First-principles data

Q: What does HSE06 give for MgSeS (Pmn2_1)?
A: The calculated band gap is 2.18 eV.

Q: What does HSE06 give for BaTeI (P2_1/c)?
A: The calculated smallest direct gap is 1.71 eV.